Computed values

PBEsol run on Sc5Au4In (P4/mmm), neutral Sc-on-In antisite, 40-atom cell, from the pure elements finished: defect formation enthalpy ΔHf = 1.0 eV
MACE-MPA-0 (machine-learned potential) run on monoclinic AuCu₆Sn₅ (Pm), neutral tin-on-copper antisite (next to 1 Au, 2 Cu and 5 Sn), 24-atom host supercell, chemical potentials taken from the elemental phases finished: defect formation enthalpy ΔHf = 0.4 eV
MS0 run on cubic Zr₆PtPd (Pm3̄), neutral zirconium-on-platinum antisite, 32-atom host supercell, chemical potentials taken from the elemental phases (remark: doubtful: it includes the strain energy of another functional's geometry) finished: defect formation enthalpy ΔHf = 3.3 eV
r²SCAN run on Ti2WRu (P4/mmm), neutral Ru-on-W antisite, 32-atom cell, from the pure elements finished: defect formation enthalpy ΔHf = -1.7 eV
PBEsol run on hexagonal ScHfPt₄In₂ (P6̄m2), neutral vacant hafnium site, 32-atom host supercell, chemical potentials taken from the elemental phases finished: defect formation enthalpy ΔHf = 4.0 eV
HSE06 run on tetragonal BaAg₂Al₂ (P4/nmm), neutral vacant silver site (4-fold site), 30-atom host supercell, chemical potentials taken from the elemental phases (remark: doubtful: it includes the strain energy of another functional's geometry) finished: defect formation enthalpy ΔHf = 0.0 eV
PET-OMat-S (machine-learned potential) run on Sn₂PtS₆, neutral vacant tin site in a sheet, 27-atom host supercell, chemical potentials taken from the elemental phases finished: defect formation enthalpy ΔHf = 4.4 eV
vdW-DF2 run on tetragonal ordered Hf₀.₅Zr₀.₅PdCuAl (P4̄m2), neutral aluminum-on-copper antisite, 32-atom host supercell, chemical potentials taken from the elemental phases (remark: doubtful: it includes the strain energy of another functional's geometry) finished: defect formation enthalpy ΔHf = 0.2 eV
r²SCAN run on tetragonal Zr₄NiCu (P4/mcc), neutral vacant zirconium site, 24-atom host supercell, chemical potentials taken from the elemental phases finished: defect formation enthalpy ΔHf = 2.5 eV
PBEsol run on tetragonal InPO₄ (I4₁/amd), neutral vacant oxygen site, 36-atom host supercell, chemical potentials taken from the elemental phases finished: defect formation enthalpy ΔHf = 4.4 eV
PET-MAD-S 1.6 (machine-learned potential) run on rhombohedral La₈SbP₃Te₄ (R3̄m), neutral vacant tellurium site (site 2 of 2), 32-atom host supercell, chemical potentials taken from the elemental phases finished: defect formation enthalpy ΔHf = 4.7 eV
r²SCAN run on tetragonal Ba₂Zn₂AsSbF₂ (P4mm), neutral vacant antimony site, 32-atom host supercell, chemical potentials taken from the elemental phases finished: defect formation enthalpy ΔHf = 2.4 eV
vdW-DF3-opt1 run on monoclinic ordered W₀.₅Mo₀.₅S₁.₂₅Te₀.₇₅ (Pm), neutral tungsten-on-molybdenum antisite (next to 4 S and 2 Te), 24-atom host supercell, chemical potentials taken from the elemental phases (remark: doubtful: it includes the strain energy of another functional's geometry) finished: defect formation enthalpy ΔHf = 0.4 eV
HSE06 run on LiMnSb (P4/nmm), neutral Sb-on-Mn antisite, 24-atom cell, from the pure elements (remark: doubtful: it includes the strain energy of another functional's geometry) finished: defect formation enthalpy ΔHf = 2.6 eV
r²SCAN+SOC run on HfTa2Nb3C6 (P3m1), neutral Ta vacancy (site 2 of 2), 48-atom cell, from the pure elements (remark: doubtful: it includes the strain energy of another functional's geometry) finished: defect formation enthalpy ΔHf = 4.5 eV
BEEF-vdW run on rhombohedral Yb₃Pd₄ (R3̄), neutral interstitial helium atom, in the palladium-rich limit, using a cell of 28 atoms (remark: doubtful: it includes the strain energy of another functional's geometry) finished: defect formation enthalpy ΔHf = 2.1 eV